We ran a constant relaxation time in r2SCAN with spin-orbit coupling on AuInO₄Zn₂ (R3m, rhombohedral) (temperature: 300, doping: 20) and found that its Seebeck coefficient at 300 K and an electron concentration of 10²⁰ cm⁻³ in the constant relaxation time approximation is -43 μV K⁻¹ and its constant-relaxation-time thermoelectric power for 10²⁰ holes/cm³ at 300 K is 266 μV K⁻¹.